{"compound": "YNb2B6", "system": "slab cut parallel to the (10-10) plane, about 14 Å thick ({11-20} on the underlying hexagonal axes), with Ta for the outermost Nb", "method": "r²SCAN", "vacuum work function [eV]": 5.20}
{"compound": "Pt7Sn3 (100) surface", "space_group": "C2/m", "system": "22.8 Å film", "method": "r²SCAN+SOC", "near-Fermi-level density of states (DOS, window half-width ≈ 0.2 eV) [states/eV per atom]": 0.300}
{"compound": "PdCuZnAl", "space_group": "F-43m", "system": "(110) surface, 4.2 Å film", "method": "HSE", "remark": "doubtful: the k-mesh, or the interpolation on it, may be too coarse", "vacuum work function [eV]": 4.54}
{"compound": "AgGaTeSe", "space_group": "I212121", "method": "AM05", "mixing energy relative to AgGaTe2 and AgGaSe2 in the P-4m2 structure [meV atom⁻¹]": 6.559}